{"compound": "CoNi2Si3Ge3", "space_group": "Imm2", "method": "DFT (LDA)", "remark": "doubtful: it includes the strain energy of another functional's geometry", "alloy formation enthalpy from the Immm parent compounds CoNi2Si6 and CoNi2Ge6 [meV atom⁻¹]": 39.84}